At the PBE+D3(BJ) level, CdZn7S6Te2 in No. 156 (remark: doubtful: it includes the strain energy of another functional's geometry) shows a formation energy of -0.7 eV per atom.
At the SevenNet-0 (machine-learned potential) level, WTiSi2 in No. 26 shows a lowest optical phonon at the zone centre (negative if imaginary) of 90.13 cm⁻¹.